compound & symmetry & functional & refractive index (589 nm, 16° from c) & refractive index nb at 589 nm & real part of the refractive index at 589 nm with the electric field 12° off the a axis \\
\hline
Na2Ti(BO3)2 & C2/m & r2SCAN shifted to the HSE06 gap & 1.78 & 1.91 & 1.98 \\